First-principles data

compound, symmetry, case, theory, result
CN2Ti3, P-1, "As substituting for N (site 3 of 3), 1-in-12 replacement", DFT-r2SCAN, lattice parameter a 4.320 Å; length of lattice vector b 5.294 Å; c 6.110 Å; average distance from the impurity site to the 6 nearest atoms 2.358 Å; atomic volume change ΔΩ/Ω0 4.250 %
Ge3Si11, R3m, "Ga substituting for Si (site 1 of 11), 1 in 33", DFT-PBEsol, lattice parameter a 3.891 Å; c 66.50 Å; average distance from the impurity site to the 4 nearest atoms 2.404 Å; atomic volume change ΔΩ/Ω0 0.405 %